Simulation summary

Compound; System; Functional; Remark; Result
α-cristobalite SiO2(101) surface with a single-silanol density of 4.9 nm⁻²; "reaction O-WF5* + BH3 → O-WHF4* + BH2F (ligand swap with a co-reactant; following O-H* + WF6 → O-WF5* + HF; the grafted W is bonded to one O of the surface), 1.63 nm² surface cell"; ωB97M-V//r²SCAN+rVV10; "not checked against measurements; a higher saddle may lie on the way; a lower path may exist"; "reaction barrier, largest energy increase from a minimum to a saddle 0.79 eV; ΔE‡ measured from the infinitely separated reactants -0.03 eV; backward barrier, largest climb from a minimum to a saddle 0.47 eV; overall reaction barrier, maximum energy rise from any state to a subsequent state, including product desorption 0.89 eV"
Ge(100)(2×1) with two H atoms per dimer (one on each Ge); etch step (*Ge)2(*GeH)GeH + HCl(g) → (*Ge)2GeHCl + *GeH2 (HCl breaking the Ge-Ge dimer bond), 1.28 nm² surface cell; rev-vdW-DF2//r²SCAN+rVV10; "r2SCAN+rVV10 missed its lab check on barriers; a lower path may exist"; "energy barrier from the adsorbed reactants to the transition state 1.28 eV; overall activation energy (maximum energy increase from any state to any subsequent state) 1.28 eV"
clean Si(001)-(2×1) surface; reaction NH3(g) → NH2* + H* (dissociative adsorption) at neighbouring atoms of two dimers in one row (bare Si and bare Si), 2.36 nm² surface cell; HSE06-D3(BJ)//r²SCAN+rVV10; "r2SCAN+rVV10 missed its lab check on barriers; a state with two lone dangling bonds may have a lower, spin-polarized form"; "activation barrier from the adsorbed state 1.05 eV; ΔE‡ measured from the infinitely separated reactants -0.61 eV; activation energy for the back reaction 1.42 eV"